r²SCAN+rVV10 gives a-TiO<sub>2</sub>(001) (a = anatase), initially bare, with 5.5 O per nm² each replaced by 2 Br (1.28 nm² supercell) (remark: a rebuilt layer, which a real surface needn't reach; from a provisional projection; the starting surface has a lower form) a mean ICOHP of the intact Ti–O back bonds before modification, for surface Ti bonded to 1 Br of the added atoms of -4.18 eV and a mean ICOHP of the intact Ti–O back bonds after modification, for surface Ti bonded to 1 added Br of -4.73 eV.